Calculated properties

Compound & Space group & System & Functional & Remark & Quadrupole coupling eQVzz/h of ⁶⁹Ga [MHz] & Net spin on the atom (in its Voronoi cell) [electrons] \\
\hline
β-Ga₂O₃ & No. 12 & Cr_Ga defect, charge +1, spin 1, on the Ga site with 6 O at a mean 2.00 Å, about Cs symmetry, nucleus: Ga with 6 O at 1.93 to 2.12 Å, 3.14 Å from the atom with the most spin, mean of 2 alike & DD-PBE0 on HSE06 geometries & - & 10.4 & 0.002 \\
GaN & - & N_Ga defect, charge -1, spin 1/2, about Cs symmetry, nucleus: Ga with 4 N at 1.92 to 1.99 Å, 2.75 Å from the atom with the most spin, mean of 2 alike & r2SCAN on HSE06 geometries & - & 14.9 & 0.025 \\
InGaZnO₄ & No. 10 & nearest-neighbor Sn_Ga–Oᵢ pair, Ga and Zn ordered in rows, charge 0, spin 1/2, about C1 symmetry, nucleus: Ga with 5 O at 1.84 to 2.06 Å, 1.84 Å from the atom with the most spin & r2SCAN on HSE06 geometries & this charge is never the stable one & 12.3 & -0.002 \\